First-principles data

CH$_{2}$CCHCCH$_{2}$(ads) → CH$_{2}$CCHCCH(ads) + H(ads) on Si-terminated PtSi(011) (axes b < a < c) by harmonic transition-state theory on RPBE//rev-vdW-DF2 → log10 of the forward rate constant in s⁻¹ at 200 °C -2.1, log10 of the forward rate constant in s⁻¹ at 300 °C 0.4, log10 of the forward rate constant in s⁻¹ at 400 °C 2.1, lg(k$_{rev}$/s⁻¹) at 300 °C, site-normalised, unit coverages -3.7